Computed values

r2SCAN run on Mn2FeCo [Imm2] (remark: doubtful) finished: volume = 13.0 Å³/atom
r²SCAN+D3(BJ) run on PtSe4Ta [P2/m], pressure: 2 GPa finished: volume = 21.6 Å³/atom
r2SCAN run on AuGaPdPt [P4mm] finished: volume = 15.4 Å³/atom
r2SCAN run on TaNi3Ge2 [P63/mmc] finished: volume = 12.8 Å³/atom
PET-MAD-S 1.6 (machine-learned potential) run on OS2Sc6Se6 [Imm2], (001) plane strained biaxially by -1.2% finished: volume = 31.1 Å³/atom
r²SCAN+rVV10 run on CoLaPb6 [P4/mmm] finished: volume = 28.9 Å³/atom
MACE-MPA-0 (machine-learned potential) run on NaGaCl3Br [Cm], Cm order with 50% unlike pairs finished: volume = 34.0 Å³/atom
r2SCAN run on AgCaLaS2Se [Cmcm] finished: volume = 25.2 Å³/atom
HSE06 run on ordered RuAs1.5P0.5 [Pm], (001) plane strained biaxially by +1.2% finished: volume = 16.2 Å³/atom
rigid-ion Morse (force field) run on spinel nickel orthogermanate, -3% strain applied along the [110] axis finished: volume = 10.0 Å³/atom
PET-OMat-S (machine-learned potential) run on CaCo2Pb2 [I4/mmm] finished: volume = 22.1 Å³/atom
r2SCAN run on FeV5 [Cmmm] finished: volume = 12.5 Å³/atom